{"formula": "CrVZrN3", "sg": "P3m1", "case": "under biaxial strain of -0.75% in the (0001) plane", "xc": "LDA", "density of states N(E) averaged over approximately EF ± 0.2 eV [states/eV per atom]": 0.561, "DOS spin polarization near EF [%]": 5.45, "maximum site-projected spin moment [μB]": 1.740, "magnetocrystalline anisotropy energy (positive for an easy axis) [meV/atom]": -0.008, "K_MCA (> 0 for an easy axis) [MJ/m³]": -0.136, "local orbital moment on the most magnetic species [μB]": -0.021}
{"formula": "VTa3C3Si", "sg": "R3m", "xc": "SG4", "density of states N(E) averaged over approximately EF ± 0.2 eV [states/eV per atom]": 0.535}
{"formula": "NbSn2S4Se2", "sg": "P3m1", "case": "in the unit cell of NbMo2S4Se2", "xc": "vdW-DF2", "density of states N(E) averaged over approximately EF ± 0.2 eV [states/eV per atom]": 0.464}
{"formula": "VSi2", "sg": "I4/mmm", "xc": "LDA", "density of states N(E) averaged over approximately EF ± 0.2 eV [states/eV per atom]": 0.397, "average Fermi velocity [10⁵ m/s]": 5.072, "ΔE relative to P6422 [meV/atom]": 72.73}
{"formula": "CoTe5", "sg": "Cmmm", "xc": "LDA", "density of states N(E) averaged over approximately EF ± 0.2 eV [states/eV per atom]": 0.622}
{"formula": "CrNiPd6", "sg": "P4/mmm", "xc": "r2SCAN", "remark": "not the ground state", "density of states N(E) averaged over approximately EF ± 0.2 eV [states/eV per atom]": 1.461, "DOS spin polarization near EF [%]": -4.66, "maximum site-projected spin moment [μB]": 3.271}
{"formula": "AgSc2CSn", "sg": "P4/mmm", "case": "in the unit cell of MgSc2CSn", "xc": "WC", "density of states N(E) averaged over approximately EF ± 0.2 eV [states/eV per atom]": 0.418}
{"formula": "BaAgPb6", "sg": "P4/mmm", "case": "on the lattice of BaAgIn6", "xc": "PBEsol", "remark": "doubtful", "density of states N(E) averaged over approximately EF ± 0.2 eV [states/eV per atom]": 0.368}
{"formula": "Ni4Co2AuIn3", "sg": "Pm", "case": "under biaxial strain of +1.5% in the (001) plane", "xc": "r2SCAN", "density of states N(E) averaged over approximately EF ± 0.2 eV [states/eV per atom]": 0.592, "DOS spin polarization near EF [%]": -24.55, "maximum site-projected spin moment [μB]": 2.096}
{"formula": "NiPtCu6", "sg": "P4/mmm", "xc": "HSEsol", "density of states N(E) averaged over approximately EF ± 0.2 eV [states/eV per atom]": 0.265}
{"formula": "Nb", "sg": "R-3m", "xc": "r²SCAN+rVV10", "density of states N(E) averaged over approximately EF ± 0.2 eV [states/eV per atom]": 1.284, "average Fermi velocity [10⁵ m/s]": 4.488}
{"formula": "Sc2FeVO6", "sg": "R3", "case": "-2.4% biaxial strain in the (0001) plane, other dimensions held", "xc": "rMS-RPBEl", "remark": "doubtful: a control may not isolate what it is meant to, or may not be quite as described", "density of states N(E) averaged over approximately EF ± 0.2 eV [states/eV per atom]": 0.757}